With SevenNet-l3i5 (machine-learned potential), we obtain for tetragonal HfCsSb in P4/nmm a ΔEf of -0.39 eV/atom.

Calculations on rhombohedral Ga₂Al₅N₄Bi₃ in R3m with HSE12s+SOC yield a calculated band gap of 0.00 eV.

Calculations on tetragonal SnMn₈ in I4/mmm (+1% uniaxial strain along [001]) with r²SCAN yield an average lateral strain of -0.373 %.

Calculations on BaC2 in C2/m with PET-OMAD-S (machine-learned potential) yield a volume per atom of 22.6 Å³/atom.

Calculations on tetragonal Ni₂HfSi₂ in I4/mmm (-0.75% uniaxial strain along [100]) with GGA-PBEsol yield an average DOS within approximately ±0.2 eV of the Fermi level of 0.531 states/eV per atom, a strain energy per atom of 0.420 meV/atom and an applied uniaxial stress (σ > 0 for tension) of -1.285 GPa.

Calculations on rhombohedral LaSrPSe in R3m with GGA-PBEsol yield a lowest q = 0 optical phonon frequency ν_opt (minus sign if imaginary) of 97.35 1/cm.

With HISS, we obtain for orthorhombic Ga₂ZnLu₉ in Cmmm an average DOS within approximately ±0.4 eV of the Fermi level of 0.736 states/eV per atom.

With MS1, we obtain for ScTaNb in P3m1 a ΔEf of 0.17 eV/atom.

With r2SCAN+D3(BJ), we obtain for H3PO4 in Cm (at 1 GPa) a calculated band gap of 6.64 eV.

With TASK, we obtain for rhombohedral AgKC₂N₂ in R3̄m a calculated band gap of 5.06 eV.

With DD-r2SCANH, we obtain for rhombohedral COSe in R3m (+3% biaxial strain in the (10-10) plane) a calculated Eg (direct) of 7.775 eV.

Calculations on orthorhombic SnHgAu₂S₂Te₂ in Fmm2 with PBEsol+D3(BJ) yield a volume per atom of 27.0 Å³/atom.

With r²SCAN, we obtain for AuCd2AlTe4 in I-42m (remark: without LO-TO splitting) a highest phonon wavenumber at q = 0 (without LO–TO splitting) of 296 1/cm.

Calculations on hexagonal Ba₃As₂Sb in P6̄2m with evGW0@PBEsol yield a calculated band gap of 0.91 eV.

With EAM (force field), we obtain for tetragonal Pd₆FeMg in P4/mmm (remark: without LO-TO splitting) a highest phonon wavenumber at q = 0 (without LO–TO splitting) of 350 1/cm.

With HISS, we obtain for monoclinic Sn₄Co₂Pd in C2/m (-0.8% biaxial strain in the (100) plane) an average DOS within approximately ±0.2 eV of the Fermi level of 0.337 states/eV per atom, a strain energy per atom of 1.623 meV/atom and a half-trace of the in-plane stress tensor (compression negative) of -1.718 GPa.